## copper (111) surface, bare before adsorption, with 13.7 × 10¹⁴ I atoms/cm² adsorbed, 0.66 nm² surface cell
r2SCAN+rVV10 results
remark: a rebuilt layer, which a real surface needn't reach; r2SCAN+rVV10's magnetism here may be an artefact
avg. Bader partial charge prior to modification, surface Cu binding 1 added I: -0.01 e
Q_Bader (mean, after modification) of surface Cu bonded to 1 added I: 0.10 e
mean d(Cu–Cu) of intact back bonds, pre-modification, surface Cu receiving 1 added I: 2.513 Å
post-modification average Cu–Cu back-bond distance (unbroken bonds) at surface Cu sites with 1 added I: 2.516 Å